compound	symmetry	case	theory	lattice constant a [Å]	density [g/cm³]	mean distance to the nearest neighbour [Å]
Ba₂FeF₆	I4/mmm, no. 139	spins ferromagnetic	DFT (r2SCAN)	4.215	5.386	2.271